{"formula": "Nd2Ni2Sn", "sg": "Immm", "case": "(031) surface, no spin", "xc": "r2SCAN", "work function [eV]": 3.23}
{"formula": "Bi3CsK3LaS8", "sg": "R32, No. 155", "xc": "r2SCAN", "net moment [μB per atom]": 0.00}